Na$_2$BrCl$_5$ (C2/m)
functional: DD-r2SCANH with spin-orbit coupling
excess of the least direct gap over the band gap by DD-r2SCANH: 0.21 eV

ThZnPN (P4/nmm)
functional: DD-r2SCANH with spin-orbit coupling
excess of the least direct gap over the band gap by DD-r2SCANH: 0.00 eV